DFT results

TiSnS3Se (Pm), freestanding sheet, 2 layers
functional: r2SCAN+rVV10
cleavage energy: 0.3 J/m2

Bi3SbSe2Te4 (Cm)
functional: PET-MAD-S 1.6 (machine-learned potential)
formation energy: -0.3 eV/atom